Simulation summary

formula, symmetry, method, result, measured
orthorhombic sodium calcium aluminum selenide NaCa2AlSe4, "Pmn21, no. 31", DFT-r2SCAN, calculated bandgap energy 2.97 eV, -
cubic Laves phase Os2U, -, DFT-r2SCAN, theoretical density 19.30 g cm⁻³; signed distance to the hull of all other phases (positive above) 42 meV/atom; cohesive energy (E_coh) 7.37 eV atom⁻¹; Fermi-level density of states 1.27 per eV per atom, "density = 19.42 g/cm³ (MgCu2 type (C15), 297 K, X-ray powder diffraction)"